First-principles data

r2SCAN+rVV10 with HSE06 band edges gives Pm-3m HfRu(110) on F-43m BN(110) (remark: this method failed a lab check: a barrier's change between two metals on one substrate) an E_c − E_F at the interface of 2.86 eV and an E_F − E_v at the interface of 2.93 eV.
r2SCAN+rVV10 with HSE06 band edges gives the α-Ti3AlC2(0001)/orthorhombic ZnSiN2(010) interface (remark: this method failed a lab check: a barrier's change between two metals on one substrate) an E_c − E_F at the interface of 1.79 eV and an E_F − E_v at the interface of 3.09 eV.
r2SCAN+rVV10 predicts that R-3m NaInS2(10-14) on P-4m2 HgCdTe2(100) [zincblende (110)] has a work of separation of 0.248 J/m^2, a smallest cross-interface atomic separation of 2.74 Å and an interface dipole potential step ΔV of -0.231 eV.
r2SCAN+rVV10 predicts that Ti9C4 (space group P31m, trigonal) (partner: Ru(0001)) has a work of adhesion to Ru(0001) (r2SCAN+rVV10) of 5.84 J/m^2 and a wetting ratio with the ruthenium (0001) surface calculated using r2SCAN with the rVV10 van der Waals correction of 0.91.